First-principles data

When Y6Mg23Bi (Fm-3m) is calculated with r2SCAN, the elastic modulus c11 is 57.0 GPa, the elastic modulus c12 is 37.7 GPa and the elastic modulus c44 is 34.3 GPa. When Cr2RuPt9 (P4/mmm) is calculated with r2SCAN, the elastic modulus c11 is 321 GPa, the elastic modulus c12 is 190 GPa, the elastic modulus c13 is 189 GPa, the elastic modulus c33 is 334 GPa, the elastic modulus c44 is 104 GPa and the elastic modulus c66 is 111 GPa. When Mg2Ag2Au (C2/m) is calculated with r2SCAN, the elastic modulus c46 is -3.7 GPa. We ran r2SCAN on monoclinic NaSi (sodium silicide) (No. 15) and found that its elastic modulus c11 is 41.4 GPa, its elastic modulus c12 is 12.8 GPa, its elastic modulus c13 is 15.3 GPa, its elastic modulus c22 is 24.9 GPa, its elastic modulus c23 is 20.6 GPa and its elastic modulus c33 is 45.7 GPa. We ran r2SCAN on tetragonal Y2Ir3AuSi4 (yttrium iridium gold silicide) (No. 115) and found that its elastic modulus c11 is 239 GPa, its elastic modulus c12 is 114 GPa, its elastic modulus c13 is 151 GPa, its elastic modulus c33 is 268 GPa, its elastic modulus c44 is 67.9 GPa and its elastic modulus c66 is 3.5 GPa. We ran r2SCAN on triclinic LiInNb3Cl9 (lithium indium niobium chloride) (No. 2) and found that its elastic modulus c45 is 3.5 GPa, its elastic modulus c46 is -1.5 GPa and its elastic modulus c56 is 0.0 GPa. When monoclinic Ca2LaSbO6 (No. 7) is calculated with r2SCAN, the elastic modulus c44 is 72.7 GPa, the elastic modulus c55 is 61.1 GPa, the elastic modulus c66 is 71.2 GPa, the elastic modulus c15 is -0.6 GPa, the elastic modulus c25 is -15.3 GPa and the elastic modulus c35 is 16.4 GPa. We ran r2SCAN+rVV10 on orthorhombic SrCaMgSbAs (No. 36) and found that its elastic modulus c11 is 95.7 GPa, its elastic modulus c12 is 31.1 GPa, its elastic modulus c13 is 28.7 GPa, its elastic modulus c22 is 71.1 GPa, its elastic modulus c23 is 25.8 GPa and its elastic modulus c33 is 52.9 GPa. When trigonal Co2AlGe2 (cobalt aluminum germanide) (No. 164) is calculated with r2SCAN, the elastic modulus c11 is 237 GPa, the elastic modulus c12 is 80.4 GPa, the elastic modulus c13 is 102 GPa, the elastic modulus c33 is 368 GPa, the elastic modulus c44 is 60.2 GPa and the elastic modulus c14 is 8.6 GPa. When orthorhombic intermetallic CaIrCu (No. 74) is calculated with r2SCAN, the elastic modulus c11 is 151 GPa, the elastic modulus c12 is 85.9 GPa, the elastic modulus c13 is 92.4 GPa, the elastic modulus c22 is 255 GPa, the elastic modulus c23 is 98.9 GPa and the elastic modulus c33 is 167 GPa. We ran r2SCAN+U on orthorhombic CoMnCrO4 (cobalt manganese chromium oxide) (No. 74) and found that its elastic modulus c44 is 85.3 GPa, its elastic modulus c55 is 88.6 GPa and its elastic modulus c66 is 42.5 GPa. We ran r2SCAN+U on triclinic V4O7 (vanadium oxide) (No. 2) and found that its elastic modulus c44 is 92.9 GPa, its elastic modulus c55 is 107 GPa, its elastic modulus c66 is 84.0 GPa, its elastic modulus c14 is -10.2 GPa, its elastic modulus c15 is -27.0 GPa and its elastic modulus c16 is -15.8 GPa.